SrHf3N4 [R-3m], (0001) surface / r2SCAN / work function 3.22 eV
trigonal Ni₂ScLaSi₂ [P3̄m1] / r2SCAN / energy of formation -0.84 eV/atom
tetragonal SnSe₂ [I4/mcm] / r²SCAN+rVV10 / net moment 0.00 μB/atom
tetragonal TiTe₄ [P4/mcc] / r²SCAN+rVV10 / net moment 0.00 μB/atom